DFT results

rev-vdW-DF2 predicts that the band of the O-H stretch of hydrogen-bonded OH bonded to Si (one mode per cell) at the reacting site before the step O-H* + Si(nPr)(OMe)3 → O-Si(nPr)(OMe)2* + MeOH on a-SiO<sub>2</sub> terminated by OH at an areal density of 4.1 nm⁻² (1.5 nm² supercell) (remark: one small patch, and a learned potential made the glass) has an average length of the stretching bonds of 0.985 Å.

r2SCAN+rVV10 predicts that layered hexagonal phase of GaN with a scandium cation fraction of 50%, constrained to stay flat (lattice-matched in plane to wurtzite (0001), biaxially strained by -1%, one SQS supercell (Ga<sub>24</sub>Sc<sub>24</sub>N<sub>48</sub>)) (remark: not checked against measurements) has an a-axis lattice parameter of 3.349 Å and a c lattice parameter of 4.758 Å.

r2SCAN-D4//ωB97X-D3(BJ) gives the reactant complex of the gas-phase reaction MoOF4 + Si(OH)(CH3)(OSiH3)2 → MoO(OSi(CH3)(OSiH3)2)F3 + HF (singlet; second reactant: a molecular model of a silanol beside a methyl; surface modeled: a low-k organosilicate) (remark: not checked against measurements) an enthalpy minus the summed enthalpies of the isolated reactants, all at 298 K of -74.5 kJ/mol.

ωB97M-V//ωB97X-D3(BJ) gives the gas-phase dissociative ionization e⁻ + GaMe(iPr) → GaMe + iPr⁺ + 2 e⁻ (remark: not checked against measurements) a minimum energy thermochemically required for the reaction at 0 K of 8.20 eV.